Simulation summary

r²SCAN predicts that an AsBa₂NZn(010) slab in P2₁/m, #11 (thickness t = 4.1 Å) has an IP of 2.4 eV.

v2-sregTM gives a CsFS₂Th(010) slab in P2₁/m, #11 (thickness t = 8.4 Å) an IP of 4.7 eV.

PBEsol gives the (0001) surface of α-Ga2O3 in R-3c (6.7 Å film) an IP of 7.2 eV.

LDA gives a freestanding sheet of zirconium tetrafluoride (ZrF₄) in Ccce, #68 (3 layers thick) an IP of 10.2 eV.

HSE06+D3(BJ) predicts that a freestanding sheet of ClSbSe in P3m1, #156 (2 layers thick) (remark: doubtful) has an IP of 5.4 eV.

PBEsol predicts that an AsF₅ORb₂(100) slab in I4mm, #107 (thickness t = 8.9 Å) has an IP of 6.3 eV.

r2SCAN+D3(BJ) predicts that a freestanding sheet of AlBiSe has an IP of 4.5 eV.

HISS predicts that a EuKO₃Pd(100) slab in C2/m, #12 (thickness t = 12.6 Å) has an IP of 4.5 eV.

HSEsol gives the (11-20) surface of CdS in R3m (6.2 Å film) an IP of 6.6 eV. In the lab, CdS (P63mc) shows an ionisation energy of 7.21 eV.

r2SCAN+rVV10 gives a Cl-for-S substitution (Cl_S) (next to 1 Re and 2 W) in a sheet of ReS₆TaW (1 of 30 replaced) (remark: doubtful) an IP of 5.2 eV.

r2SCAN+rVV10 gives a cotunnite hafnium oxide(010) slab (thickness t = 8.2 Å) an IP of 7.3 eV.

r²SCAN gives a freestanding sheet of InSe₂ an IP of 5.9 eV.

LDA predicts that a freestanding sheet of germanium diiodide (GeI₂) in R3̄m, #166 (2 layers thick) has an IP of 6.0 eV.

r²SCAN gives the (001) surface of WTiO4 in P21 (5.1 Å film) an IP of 6.3 eV.

LDA+U predicts that a (100) film of Pb2SnS3 (about 8 Å thick ({110} on the underlying cubic axes), with Cd for the outermost Pb) has an IP of 5.3 eV.

HSE06 predicts that a slab model of the (010) surface of strontium metatantalate (SrTa₂O₆) (~8 Å thick, indexed on the ordered crystal's axes, outermost Ta replaced by V) has an IP of 7.6 eV.

r²SCAN gives a ClHfSe₂Tl(100) slab in P2₁/m, #11 (thickness t = 8.2 Å) an IP of 5.7 eV.

HLE16 predicts that the (100) surface of YSc2N3 in P4/nmm (9.8 Å film) has an IP of 3.8 eV.

HISS+SOC predicts that a freestanding sheet of BiFS in Pnma, #62 (2 layers thick) has an IP of 6.9 eV.

HSE06 predicts that a (112̄0) slab of silver aluminum selenide (AgAlSe₂) in R3̄m, #166 (thickness t = 5.6 Å) has an IP of 6.2 eV.

PBEsol gives a Br₅InTl₄(110) slab in I4/m, #87 (thickness t = 7.3 Å) an IP of 4.9 eV.

PBEsol+U gives a CrF₆InSc(100) slab in C2, #5 (thickness t = 8.7 Å) an IP of 5.9 eV.

HSE12 predicts that a Ce₂N₂Se(112̄0) slab in P3̄m1, #164 (thickness t = 7.8 Å) has an IP of 5.0 eV.

PBEsol predicts that an AlGa₃PSb₃(112̄0) slab in P3m1, #156 (thickness t = 10.5 Å) has an IP of 4.8 eV.

LDA predicts that an Ag₂S₂SnTe(100) slab in Cmc2₁, #36 (thickness t = 6.1 Å) has an IP of 5.6 eV.

TASK predicts that the (110) surface of Ge2Si in Cmc21 (11.8 Å film, hydrogen-capped) has an IP of 4.5 eV.

vdW-DF2 predicts that a freestanding sheet of Cl₆HgPt in C2/m, #12 (2 layers thick) has an IP of 6.8 eV.

MS-B86bl predicts that an AgBaS₂ScSe(110) slab in Cmcm, #63 (thickness t = 3.8 Å) has an IP of 4.3 eV.

vdW-DF-C09 gives a sheet of Sr2SeBr2 in R-3m (3 layers) an IP of 6.9 eV.

AM05 predicts that an AgIIn₂Te₃(010) slab in Cm, #8 (thickness t = 6.7 Å) has an IP of 4.8 eV.

rev-vdW-DF2 gives a freestanding sheet of MoSTe₃W in P2₁/m, #11 (2 layers thick) an IP of 4.5 eV.

HSE06 predicts that an As₂K₅Rb(112̄0) slab in P3m1, #156 (thickness t = 5.8 Å) has an IP of 2.1 eV.